Compound	Symmetry	Case	Theory	Remark	Defect formation energy [eV]
ordered Zr0.5Ti0.5Si2	P2/c	neutral Si-site vacancy (next to 5 Si, 1 Ti and 4 Zr), 36-atom cell, μi = μi(pure element)	SevenNet-l3i5 (machine-learned potential)	-	1.65
InGa2AlO6	Cm	neutral In antisite on the Ga site (4-fold site), 30-atom cell, μi = μi(pure element)	PBE	-	1.67
face-centered cubic Ir	-	neutral N interstitial defect, 27-atom cell, μi = μi(pure element)	PBE	doubtful	3.79
Hg	P6/mmm	neutral O interstitial defect, 27-atom cell, μi = μi(pure element)	MACE-MPA-0 (machine-learned potential)	-	0.08
ordered Ga0.2Al0.8As	Imm2	neutral Ga self-interstitial, 30-atom cell, μi = μi(pure element)	LDA	-	2.75
ordered Mg0.75Cd0.25S	Pm-3m	neutral Li interstitial defect, 32-atom cell, μi = μi(pure element)	PBEsol	doubtful: it includes the strain energy of another functional's geometry	0.32
HgZnGa4S8	P1	neutral S-site vacancy (site 1 of 4), 28-atom cell, μi = μi(pure element)	SCAN	doubtful: it includes the strain energy of another functional's geometry	3.12
NbS2	-	neutral Nb-site vacancy in a sheet, 36-atom cell, S-rich growth conditions	PET-OMAD-S (machine-learned potential)	-	1.52
YSc4Al2N7	Cm	neutral Y-on-Sc antisite (site 2 of 4), 42-atom cell, from the pure elements	RPBE	doubtful: it includes the strain energy of another functional's geometry	0.93
Y2Ru3Ni	R-3m	neutral H interstitial defect, 24-atom cell, μi = μi(pure element)	PBE	doubtful: it includes the strain energy of another functional's geometry	0.33
CoNiSi4	R-3m	neutral O interstitial defect, 24-atom cell, μi = μi(pure element)	WC	doubtful: it includes the strain energy of another functional's geometry	-0.37
wurtzite BN	-	neutral H interstitial defect, 36-atom cell, B-rich growth conditions	PBEsol	-	5.26
MgCdSn2O6	R3	neutral Cd-site vacancy, 40-atom cell, μi = μi(pure element)	SevenNet-l3i5 (machine-learned potential)	-	4.28
InGa3As4	P-43m	neutral As interstitial, 32-atom cell, from the pure elements	PBEsol	-	2.82
HfZr2MoB8	Pmmm	neutral B vacancy (site 1 of 2), 24-atom cell, from the pure elements	TPSS	doubtful: it includes the strain energy of another functional's geometry	1.82
TiNbB4	P-3m1	neutral Nb vacancy, 54-atom cell, from the pure elements	SCAN	doubtful: it includes the strain energy of another functional's geometry	2.06